compound, space group, case, theory, result, measured
TiSi (titanium monosilicide), Cmmm, "(100) surface, slab thickness = 7.3 Å", DFT-PBE, average distance from each atom to its closest neighbor 2.631 Å; geometric slab thickness excluding atomic radii 5.498 Å; min. internuclear distance 2.597 Å, -
Li3Bi, P63/mmc, "(0001) surface, 8.5 Å film", DFT-HSE06, calculated bandgap 1.43 eV, bulk Li3Bi (Fm-3m): band gap = 0.7 eV (thermal gap)
LiFeN, P63mc, -, DFT-PBEsol, G_H 46.55 GPa; modulus of elasticity (Hill average) 122.0 GPa; C11 298.8 GPa; C12 161.2 GPa; C13 37.39 GPa; C33 100.7 GPa, -
2H-ScCuO2, P63/mmc, "P substituting for O, 6.25% P", DFT-PBEsol, lattice parameter along the a axis 3.217 Å; c lattice constant 11.29 Å; ⟨d_NN⟩ at the dopant site 2.132 Å; volumetric strain based on volume per atom 0.567 %, -